MgBeSiC2 (space group P3m1) / HSE06+D3 / magnetic moment: 0.0 μB/atom
Al2CeN3 (space group Cmc21, orthorhombic) / hybrid DFT (HSE06) / calculated band gap: 2.2 eV
TlAgMgCdSe4 (space group Pc), (010) surface / DFT (r2SCAN) / surface energy: 0.3 J/m2
Sr8O9 (space group Immm, orthorhombic) / DFT (r2SCAN) / formation energy: -2.8 eV/atom